Computed values

SiGe7 [P-43m], +1% biaxial strain in the (110) plane by MACE-MPA-0 (machine-learned potential) -> energy relative to the unstrained cell 2.208 meV/atom, mean in-plane stress, positive in tension 1.515 GPa
Zn$_{5}$S$_{3}$Se$_{2}$ [R3m], -2% uniaxial strain along [1-100] by DFT-PBE -> energy relative to the unstrained cell 2.425 meV/atom, uniaxial stress, positive in tension -1.632 GPa
Nb2O5 [P21/m], +2.4% uniaxial strain along [100], other dimensions held by PBE+D3(BJ) -> energy relative to the unstrained cell 3.458 meV/atom, uniaxial stress, positive in tension 3.956 GPa
Li$_{4}$SrSe$_{2}$Br$_{2}$ [P4/mmm], -1.5% uniaxial strain along [110] by PET-OMAD-S (machine-learned potential) -> energy relative to the unstrained cell 0.714 meV/atom, uniaxial stress, positive in tension -0.613 GPa
In$_{4}$AlP$_{2}$Sb$_{3}$ [Imm2], +1% biaxial strain in the (001) plane by DFT-PBEsol -> energy relative to the unstrained cell 1.280 meV/atom, mean in-plane stress, positive in tension 0.694 GPa
WSeTe, 2D slab, +1% uniaxial strain along a shortest lattice vector by DFT-PBEsol -> energy relative to the unstrained cell 1.091 meV/atom, uniaxial stress, positive in tension 1.051 N/m
In$_{2}$Al$_{2}$N$_{3}$P [Pmm2], +0.75% biaxial strain in the (001) plane by PET-OMAD-S (machine-learned potential) -> energy relative to the unstrained cell 0.741 meV/atom, mean in-plane stress, positive in tension 1.059 GPa
intermetallic Fe$_{7}$Ni [C2/m], -2% biaxial strain in the (001) plane by EAM (force field) -> energy relative to the unstrained cell 12.34 meV/atom, mean in-plane stress, positive in tension -8.701 GPa
VTiCN [P4/mmm], +2% uniaxial strain along [001], other dimensions held by DFT-PBEsol (remark: doubtful) -> energy relative to the unstrained cell 6.767 meV/atom
Sn2SSe3 [Pm], +2.4% uniaxial strain along [001] by PET-OMAD-S+D3(BJ) (machine-learned potential) -> energy relative to the unstrained cell 3.175 meV/atom, uniaxial stress, positive in tension 1.871 GPa
B-type scandium sesquioxide, +1.5% uniaxial strain along [001] by MACE-MPA-0 (machine-learned potential) -> energy relative to the unstrained cell 2.155 meV/atom, uniaxial stress, positive in tension 4.016 GPa
zinc germanium dinitride [R3m], +1.6% biaxial strain in the (0001) plane by DFT (LDA) -> energy relative to the unstrained cell 6.515 meV/atom, mean in-plane stress, positive in tension 5.867 GPa
hafnium zirconate [I4$_{1}$/a], +2.4% uniaxial strain along [001] by DFT-PBEsol -> energy relative to the unstrained cell 5.228 meV/atom, uniaxial stress, positive in tension 6.532 GPa
mercury zinc telluride (Hg$_{2}$ZnTe$_{3}$) [Imm2], +1% uniaxial strain along [010] by Stillinger-Weber (force field) -> energy relative to the unstrained cell 0.434 meV/atom, uniaxial stress, positive in tension 0.453 GPa
MgZnSn2O6 [R3], +1.5% biaxial strain in the (0001) plane by MACE-MPA-0 (machine-learned potential) -> energy relative to the unstrained cell 5.326 meV/atom, mean in-plane stress, positive in tension 4.754 GPa
In$_{4}$GaP$_{3}$As$_{2}$ [R3m], -1.2% biaxial strain in the (0001) plane by GFN1-xTB (tight binding) -> energy relative to the unstrained cell 2.454 meV/atom, mean in-plane stress, positive in tension -1.284 GPa